Computed values

Crystal  Space group  Case  Method  Remark  Result
tetragonal Cs2SI4Br2  I4/mmm, tetragonal  -  r2SCAN  -  calculated density 4.413 g cm⁻³; average nearest-neighbor distance 2.954 Å; cell parameter a 7.964 Å; length of lattice vector c 11.45 Å; avg. NN distance (I) 2.753 Å
tetragonal SnCdAg2Te4  I-42m, tetragonal  -  PBEsol  -  bulk modulus B 45 GPa
orthorhombic PtK2P2  Cmcm, orthorhombic  -  LDA  -  V/N 24.1 Å³/atom
ε-InSe  P-6m2, hexagonal  ε_biax = +1.2% in the (0001) plane  rev-vdW-DF2  -  V/N 30.2 Å³/atom
monoclinic AlAg3La  Cm, monoclinic  -  PBEsol  -  formation enthalpy -0.25 eV atom⁻¹
monoclinic GaAlW2S8  Cm, monoclinic  +6.75% shear, axes [010] and [100]  PET-OMat-S (machine-learned potential)  without LO-TO splitting  maximum zone-center phonon frequency (no LO-TO splitting) 440 cm⁻¹
trigonal Ga2Pd2Sc  P-3m1, trigonal  -  PET-OMAD-S (machine-learned potential)  -  formation enthalpy -0.72 eV atom⁻¹
tetragonal Al2CuAsS2  I-4m2, tetragonal  -  r2SCAN  without LO-TO splitting  maximum zone-center phonon frequency (no LO-TO splitting) 457 cm⁻¹